Simulation summary

## Ca2Mn(PO4)2·2H2O in P-1
hybrid DFT (HSE06) results
electronic permittivity: 2.71
refractive index: 1.65
birefringence: 0.020
reflectance below the gap: 0.060
electronic polarisability: 16.7 Å³ per formula unit
measured: refractive index = 1.644 (fairfieldite, at 589 nm, single tabulated value)

## delta′-SrSiO3 in P21/c
DFT (r2SCAN) results
electronic permittivity: 2.83
ionic permittivity: 6.16
refractive index: 1.68
birefringence: 0.004
reflectance below the gap: 0.065
electronic polarisability: 6.18 Å³ per formula unit
measured: SrSiO3 (monoclinic): refractive index = 1.599 (at 589 nm, smaller of two listed indices)

## sodalite-type Cd4Al6O12S
DFT (r2SCAN) results
electronic permittivity: 3.07
ionic permittivity: 3.59
refractive index: 1.75
birefringence: 0.000
reflectance below the gap: 0.075
electronic polarisability: 33.7 Å³ per formula unit

## NaGaGe2O6 clinopyroxene
hybrid DFT (HSE06) results
electronic permittivity: 3.16
refractive index: 1.78
birefringence: 0.018
reflectance below the gap: 0.078
electronic polarisability: 11.4 Å³ per formula unit

## zircon-type erbium phosphate
hybrid DFT (HSE06) results
electronic permittivity: 3.03
refractive index: 1.74
birefringence: 0.092
reflectance below the gap: 0.073
electronic polarisability: 6.71 Å³ per formula unit
measured: refractive index = 1.676 (at 589 nm, in the basal plane)

## La3PtGa5O14 in P321
DFT (r2SCAN) results
remark: has imaginary modes
electronic permittivity: 4.10
refractive index: 2.02
birefringence: 0.051
reflectance below the gap: 0.115
electronic polarisability: 36.9 Å³ per formula unit
highest polar longitudinal frequency: 759 cm-1

## AgCuCrF6 in C2/c
r²SCAN+U and HSE06 results
electronic permittivity: 2.44
ionic permittivity: 3.37
refractive index: 1.56
birefringence: 0.074
reflectance below the gap: 0.048
electronic polarisability: 9.52 Å³ per formula unit

## KLaO2 in R-3m
hybrid DFT (HSE06) results
electronic permittivity: 3.30
refractive index: 1.82
birefringence: 0.171
reflectance below the gap: 0.084
electronic polarisability: 7.70 Å³ per formula unit

## RbInTe2 in I4/mcm
r²SCAN and r²SCAN+rVV10 results
electronic permittivity: 6.42
ionic permittivity: 3.02
refractive index: 2.53
birefringence: 0.427
reflectance below the gap: 0.188
electronic polarisability: 22.1 Å³ per formula unit

## SrCaB5O9Cl·H2O in P1
hybrid DFT (HSE06) results
electronic permittivity: 2.70
refractive index: 1.64
birefringence: 0.032
reflectance below the gap: 0.059
electronic polarisability: 18.0 Å³ per formula unit

## BaAu2GeSeS3 in P1
r²SCAN and r²SCAN+rVV10 results
electronic permittivity: 6.52
ionic permittivity: 5.48
refractive index: 2.55
birefringence: 0.281
reflectance below the gap: 0.191
electronic polarisability: 31.4 Å³ per formula unit

## MgSc2HfO6 in R3
hybrid DFT (HSE06) results
electronic permittivity: 3.81
refractive index: 1.95
birefringence: 0.054
reflectance below the gap: 0.104
electronic polarisability: 13.4 Å³ per formula unit